{"formula": "MoPtW2", "sg": "#123", "xc": "PET-MAD-S 1.6 (machine-learned potential)", "remark": "without LO-TO splitting", "highest optical phonon frequency at Γ [cm^-1]": 211}
{"formula": "AgGa2Sc3", "sg": "#123", "xc": "PET-OMat-S (machine-learned potential)", "remark": "doubtful: it relaxed to a cell whose proportions differ from the given one's by over 8%; without LO-TO splitting", "highest optical phonon frequency at Γ [cm^-1]": 206}
{"formula": "CrB-type YGe", "sg": "Cmcm", "case": "+1.6% biaxial strain in the (001) plane", "xc": "HSE06 hybrid DFT", "remark": "without LO-TO splitting", "highest optical phonon frequency at Γ [cm^-1]": 205}
{"formula": "SbTaTi", "sg": "#139", "xc": "DFT (PBEsol)", "remark": "without LO-TO splitting", "highest optical phonon frequency at Γ [cm^-1]": 249}
{"formula": "ordered NbW0.5Mo0.5", "sg": "#12", "xc": "PET-MAD-S 1.6 (machine-learned potential)", "remark": "without LO-TO splitting", "highest optical phonon frequency at Γ [cm^-1]": 215}
{"formula": "Cr3Ta4", "sg": "#191", "case": "+1.2% uniaxial strain along [0001]", "xc": "DFT (PBEsol)", "remark": "without LO-TO splitting", "highest optical phonon frequency at Γ [cm^-1]": 306}
{"formula": "OsO4 (osmium tetroxide)", "sg": "#121", "case": "at 8 GPa", "xc": "rVV10", "remark": "without LO-TO splitting", "highest optical phonon frequency at Γ [cm^-1]": 982}
{"formula": "hexagonal strontium aluminate", "sg": "#182", "xc": "rigid-ion Morse (force field)", "remark": "without LO-TO splitting", "highest optical phonon frequency at Γ [cm^-1]": 930}
{"formula": "Sr2NBr (strontium nitride bromide)", "sg": "#160", "xc": "PET-OMat-S (machine-learned potential)", "remark": "without LO-TO splitting", "highest optical phonon frequency at Γ [cm^-1]": 364}
{"formula": "CGe3Si2", "sg": "#44", "case": "+2.25% shear strain between [010] and [100]", "xc": "r2SCAN meta-GGA", "remark": "without LO-TO splitting", "highest optical phonon frequency at Γ [cm^-1]": 651}
{"formula": "NbSbTa2", "sg": "#40", "xc": "DFT (PBEsol)", "remark": "without LO-TO splitting", "highest optical phonon frequency at Γ [cm^-1]": 250}
{"formula": "CaO6SeSn", "sg": "#149", "xc": "r2SCAN meta-GGA", "remark": "without LO-TO splitting", "highest optical phonon frequency at Γ [cm^-1]": 681}
{"formula": "C2Ge3La2SiW4", "sg": "#107", "case": "+1.6% uniaxial strain along [110]", "xc": "PET-MAD-S 1.6 (machine-learned potential)", "remark": "without LO-TO splitting", "highest optical phonon frequency at Γ [cm^-1]": 737}
{"formula": "O8SSeTe2", "sg": "#8", "xc": "r2SCAN meta-GGA", "remark": "without LO-TO splitting", "highest optical phonon frequency at Γ [cm^-1]": 974}
{"formula": "HfNb2S6", "sg": "#162", "xc": "r²SCAN+D3(BJ)", "remark": "without LO-TO splitting", "highest optical phonon frequency at Γ [cm^-1]": 373}
{"formula": "GaMgRh2", "sg": "#225", "xc": "r2SCAN meta-GGA", "remark": "without LO-TO splitting", "highest optical phonon frequency at Γ [cm^-1]": 327}
{"formula": "F2Rb", "sg": "#139", "xc": "DFT (PBEsol)", "remark": "without LO-TO splitting", "highest optical phonon frequency at Γ [cm^-1]": 423}
{"formula": "Ag4In3GaO8", "sg": "P-3m1", "xc": "DFT (PBEsol)", "remark": "without LO-TO splitting", "highest optical phonon frequency at Γ [cm^-1]": 647}
{"formula": "Fe3Se", "sg": "#63", "xc": "SevenNet-0 (machine-learned potential)", "remark": "doubtful: it relaxed to a cell whose proportions differ from the given one's by over 8%; without LO-TO splitting", "highest optical phonon frequency at Γ [cm^-1]": 310}
{"formula": "BrCl2OSb", "sg": "#12", "xc": "r²SCAN+D3(BJ)", "remark": "without LO-TO splitting", "highest optical phonon frequency at Γ [cm^-1]": 774}
{"formula": "Pd3W", "sg": "#194", "xc": "HSE06 hybrid DFT", "remark": "without LO-TO splitting", "highest optical phonon frequency at Γ [cm^-1]": 241}
{"formula": "Sc4Ga3N7", "sg": "R3m", "xc": "DFT (PBEsol)", "remark": "without LO-TO splitting", "highest optical phonon frequency at Γ [cm^-1]": 671}
{"formula": "I4Rb2Se", "sg": "#139", "xc": "DFT (PBEsol)", "remark": "without LO-TO splitting", "highest optical phonon frequency at Γ [cm^-1]": 154}
{"formula": "Cd5S2Se2Te", "sg": "#160", "xc": "DFT (PBEsol)", "remark": "without LO-TO splitting", "highest optical phonon frequency at Γ [cm^-1]": 240}